Calculated properties

Task: estimate the r2SCAN+rVV10 result for H-terminated 4H-SiC(0001) (one H per top Si atom) after adsorption of 4.1 HF per nm² (0.98 nm^2 surface supercell) (remark: a rebuilt layer, which a real surface needn't reach; from a provisional projection; on the hexagonally stacked one of this polytype's two terraces).
Answer: initial-state average ICOHP of the back bonds to C left unbroken, for surface Si that gains 1 added F neighbours -7.02 eV and final-state average ICOHP of the unbroken back bonds to C of surface Si atoms having 1 added F neighbours -7.44 eV